Computed values

| Crystal | System | Theory | Remark | Reaction threshold energy from thermochemistry at 0 K [eV] |
|---|---|---|---|---|
| the gas-phase ion-pair formation e⁻ + C2H5Cl → CH2Cl⁺ + CH3⁻ + e⁻ | parent molecule: chloroethane | B2GP-PLYP-D3(BJ)//ωB97X-D3(BJ) | not checked against measurements | 12.45 |
| gas-phase dissociative electron attachment e⁻ + CuF(dmap) → Cu(dmap) + F⁻ | dmap: 1-dimethylamino-2-propoxo | ωB97M-V//ωB97X-D3(BJ) | not checked against measurements | 1.15 |
| dissociative electron attachment to gas-phase WCl$_2$Br yielding Br⁻ and WCl$_2$ | - | r2SCAN-D4//ωB97X-D3(BJ) | not checked against measurements; a ground state's spin is unsure | 0.58 |
| gas-phase ion-pair formation e⁻ + AsCl2(NHMe) → AsCl2⁻ + NHMe⁺ (rearranged) + e⁻ | - | PBE0-D3(BJ)//ωB97X-D3(BJ) | not checked against measurements; a ground state's spin is unsure | 7.12 |
| gas-phase electron-impact dissociative ionization e + InCl(OH)$_2$ → InCl(OH)⁺ + OH + 2e | - | PBE0-D3(BJ)//ωB97X-D3(BJ) | not checked against measurements | 11.28 |
| gas-phase dissociative electron attachment e⁻ + TiCl2(NEt2) → TiCl(NEt2) + Cl⁻ | - | PBE0-D3(BJ)//ωB97X-D3(BJ) | not checked against measurements | 1.24 |
| gas-phase dissociative ionization e⁻ + Al(SiMe3)Cl → Al(SiMe3)⁺ + Cl + 2 e⁻ | - | ωB97M-V//ωB97X-D3(BJ) | not checked against measurements | 10.45 |
| gas-phase ion-pair formation e⁻ + Sc(SiMe3)Cl2 → Sc(SiMe3)Cl⁺ (rearranged) + Cl⁻ + e⁻ | - | B2GP-PLYP-D3(BJ)//ωB97X-D3(BJ) | not checked against measurements | 7.61 |
| gas-phase reaction e + NbOCl$_2$ → NbOCl + Cl⁺ + 2e | - | B2GP-PLYP-D3(BJ)//ωB97X-D3(BJ) | not checked against measurements | 17.79 |
| the gas-phase dissociative electron attachment e⁻ + NiCl2(py) → NiCl2⁻ + pyridine | py: pyridine | r2SCAN-D4//ωB97X-D3(BJ) | not checked against measurements | -1.26 |
| the gas-phase dissociative ionization e⁻ + RuHCl → RuCl⁺ + H + 2 e⁻ | - | B2GP-PLYP-D3(BJ)//ωB97X-D3(BJ) | not checked against measurements; a ground state's spin is unsure | 10.47 |
| gas-phase ion-pair formation e⁻ + ZnH(OSiMe3) → Zn(OSiMe3)⁺ (rearranged) + H⁻ + e⁻ | - | B2GP-PLYP-D3(BJ)//ωB97X-D3(BJ) | not checked against measurements | 8.94 |